{"formula": "Mn5Sc2O8", "sg": "Cmmm", "xc": "HSE06", "volume per atom [Å³ per atom]": 11.6}